Simulation summary

Within rev-vdW-DF2, the reaction Rh(MeCp)(chd)* → Rh(cyclo[CH2CHCHCHCHCH])(MeCp)* + H* on Rh(211) precovered with 11.2 H per nm² (1.78 nm² cell, chd: 1,3-cyclohexadiene) (remark: this method missed its lab check on clean surfaces' barriers; the barrier may be too low, as DFT didn't follow the whole path; DFT didn't follow the whole path; the clean surface's value is doubtful; it binds differently on the clean surface) is found to have a transition-state energy relative to that on the clean surface, both referenced to the gas phase of 0.91 eV.

Within LDA, perovskite BaTiO3 with 3 La for Ba and 3 Al for Ti in 8 formula units (one quasi-random cell, stress-free, space group Cm, pseudocubic axes a ≤ b ≤ c) (remark: not checked against measurements; the cell is polar, so this may be a frozen ferroelectric's response; includes local shifts around the defects) is found to have a P<sub>ion</sub> (formal charges) of 2.2 μC cm⁻².

Within r²SCAN+rVV10, the reaction Ta-N + CH3OH → Ta-OCH3 + H-N of one molecule with one Ta-N bond in amorphous-phase Ta<sub>3</sub>N<sub>5</sub> (at one 2.09 Å bond picked as typical, with the attacked Ta bonded to 5 N, and the leaving N to 4 Ta at angles of 97°, 99° and 148° to the bond) (remark: a learned potential made the glass; other bonds change too; the molecule splits at another bond first; the attacked bond doesn't fully break) is found to have a zero-point contribution to the energy of reaction (referenced to the isolated molecule and pristine glass) of 0.09 eV.

Within r2SCAN, a N<sub>O</sub> center in anatase (TiO<sub>2</sub>) (net spin 1 μB at charge 0 and 0 μB at charge -1) (remark: one charge is never the lowest (negative U); such barriers missed their lab check, and real ones can be far lower) is found to have a classical electron capture barrier at charge 0 from the configuration coordinate diagram of 0.06 eV and a Marcus barrier for electron capture in charge state 0 of 0.08 eV.

interstitial-type O defect near the boundary of non-crystalline ZrO<sub>2</sub> on non-crystalline SiO<sub>2</sub> (0.6 Å into the amorphous ZrO2 from interface 1, bonded to 2 O at charge +2, bonded to 2 Si + 1 Zr at charge -2) was studied in HSE06 (remark: one site in one model; includes a wider rearrangement of the stack; the defect moves or rebonds away from this site; not converged with the cell's size; an unsure charge correction; its depth differs with its charge; this method missed its lab check), where its thermodynamic charge-state transition energy (+1/-2) measured from the valence band top of amorphous ZrO<sub>2</sub> equals 1.57 eV, its thermodynamic transition level (+1/-2), energy below the conduction band minimum of amorphous ZrO<sub>2</sub> equals 3.50 eV, its thermodynamic charge-state transition energy (+1/-2) measured from the valence band top of amorphous SiO<sub>2</sub> equals 2.33 eV and its thermodynamic transition level (+1/-2), energy below the conduction band minimum of amorphous SiO<sub>2</sub> equals 5.14 eV.

Si-O bond breaking by H<sub>3</sub>PO<sub>4</sub>(aq) in SiO<sub>2</sub> modeled as a SiF<sub>3</sub>-OSi(OH)<sub>3</sub> cluster (2 further explicit waters, etchant at 1 mol/L, associative path) was studied in ωB97M-V/SMD//B3LYP-D4 (remark: this method missed its lab check; the vibrations don't confirm a saddle), where its G(TS4) − G(separated reactants) for Si-O cleavage at 25 °C equals 42.0 kJ mol⁻¹.

Within PBEsol ΔSCF on HSE06 geometries, a Si atom (bonded to 4 O at 1.58 to 1.66 Å; 4.4 Å from the defect's centre; 2.4 Å into the amorphous SiO2 from the interface at the N face (000-1) of GaN) at interstitial H (charge -1; 4.0 Å into the amorphous SiO2 from the interface at the N face (000-1) of GaN) in a stack of SiO<sub>2</sub>/GaN stack with interfaces on the polar GaN faces (remark: atoms' shifts narrowly missed their lab check; one small model of the interface; atoms move off their sites; the frozen core made Si's shifts 12% too large in test molecules) is found to have a final-state contribution to the Si 2p core-level shift relative to the same atom without the defect of 0.01 eV.

The Sr<sub>Hf</sub>-Nb<sub>Hf</sub> associate in monoclinic HfO<sub>2</sub> [No. 14] (charge -1, atom: O with 1 Nb at 1.87 Å, 1 Hf at 2.11 Å and 1 Sr at 2.47 Å, 1.9 Å from the defect) was studied in HSE06 ΔSCF on r²SCAN geometries (remark: such values missed their lab check), where its O 1s BE shift referenced to the same crystallographic site in the pristine host equals -0.07 eV and its O 1s BE shift referenced to the mean over O sites in the pristine host equals -0.33 eV.